compound	space group	theory	remark	formation enthalpy [eV per atom]
gold copper bromide (AuCuBr<sub>2</sub>)	P-4m2, No. 115	PET-OMat-S (machine-learned potential)	doubtful: it includes the strain energy of another functional's geometry	-0.12
WMoSe<sub>2</sub>Te<sub>2</sub>	P-6m2, No. 187	PBE+D3(BJ)	-	-0.38
Au-Bi compound Au<sub>5</sub>Bi	R32, No. 155	PBE+D3(BJ)	doubtful: it includes the strain energy of another functional's geometry	0.04
Ga7BAs8	Pm	DFT (LDA)	doubtful: it includes the strain energy of another functional's geometry	-0.25
MoSiC<sub>2</sub>	P-4m2, No. 115	RPBE	-	0.39
ScB<sub>2</sub>N<sub>3</sub>	Fmm2, No. 42	DFT (LDA)	doubtful: it includes the strain energy of another functional's geometry	-1.02
beta-GaAlO<sub>3</sub>	-	SevenNet-0 (machine-learned potential)	-	-2.47
Ru-Co-Ag compound RuCoAg<sub>2</sub>	Fm-3m, No. 225	DFT-PBEsol	doubtful: it includes the strain energy of another functional's geometry	0.77
strontium titanium ruthenium oxide (Sr<sub>2</sub>TiRuO<sub>6</sub>)	P4/mmm, No. 123	DFT-PBEsol	-	-2.62
Co-Fe compound CoFe	Cmmm, No. 65	DFT (r2SCAN)	doubtful: it includes the strain energy of another functional's geometry	-0.12
bismuth titanium oxide (BiTiO<sub>3</sub>)	R3m, No. 160	MACE-MPA-0 (machine-learned potential)	-	-2.17
La-Mn-Co-Pb compound La<sub>2</sub>MnCoPb<sub>2</sub>	P-4m2, No. 115	DFT (LDA)	doubtful: it includes the strain energy of another functional's geometry	-0.14